Calculated properties

1. gas-phase formation of AlH(OH)2 and CH4 from AlH(CH3)(OH) and H2O by protonolysis: ωB97X-D3(BJ) Al-C distance (reacting bond in the first reactant) 1.94 Å, Al-C Mayer bond order (reacting bond in the first reactant) 1.09, Hirshfeld charge on the Al in the first reactant 0.59 e, H-O distance (reacting bond in the second reactant) 0.96 Å, H-O Mayer bond order (reacting bond in the second reactant) 1.00